First-principles data

crystal & space group & method & remark & result \\
\hline
NbVAl2 & I4/mmm & r2SCAN & without LO-TO splitting & highest zone-center phonon 351 cm⁻¹ \\
Ag3NbSe3Te & R3m & MGGAC & - & hole mass (harmonic mean over directions) 0.651 m_e \\